Task: estimate the r²SCAN result for intermetallic ZrTi<sub>4</sub>Mn (space group #12).
Answer: enthalpy of formation 0.0 eV per atom

Task: estimate the HSE06 result for Sc3CuAl2 (space group P4/mmm) (remark: doubtful: it includes the strain energy of another functional's geometry).
Answer: enthalpy of formation -0.4 eV per atom

Task: estimate the PBEsol result for La<sub>2</sub>NTe (space group #129).
Answer: enthalpy of formation -1.5 eV per atom

Task: estimate the revTPSS result for TlHfS2Cl (space group P21/m) (remark: doubtful: it includes the strain energy of another functional's geometry).
Answer: enthalpy of formation -1.3 eV per atom

Q: What does PBEsol give for intermetallic V<sub>6</sub>CrMo<sub>3</sub>Al<sub>2</sub> (space group #107)?
A: The enthalpy of formation is -0.1 eV per atom.

Task: estimate the r²SCAN result for Sn2SiTeSe2S (space group Cm).
Answer: enthalpy of formation -0.4 eV per atom

Q: What does r²SCAN give for intermetallic Ta<sub>3</sub>Ru<sub>2</sub>Al (space group #123)?
A: The enthalpy of formation is -0.3 eV per atom.

Task: estimate the SevenNet-0 (machine-learned potential) result for ordered BaInAs<sub>0.25</sub>P<sub>0.75</sub> (space group #6).
Answer: enthalpy of formation -0.8 eV per atom

Q: What does r²SCAN give for intermetallic PdTl<sub>2</sub> (space group #140)?
A: The enthalpy of formation is -0.2 eV per atom.

Q: What does optB88-vdW give for In6Al2As7Sb (space group P3m1) (remark: doubtful: it includes the strain energy of another functional's geometry)?
A: The enthalpy of formation is -0.3 eV per atom.

Q: What does r²SCAN give for Mn<sub>5</sub>Fe<sub>3</sub>Co<sub>4</sub>Sn<sub>2</sub>Si<sub>2</sub> (space group #121) (remark: doubtful: it includes the strain energy of another functional's geometry)?
A: The enthalpy of formation is 0.0 eV per atom.

Task: estimate the BEEF-vdW result for TiAu2Zn2 (space group Cmcm).
Answer: enthalpy of formation -0.2 eV per atom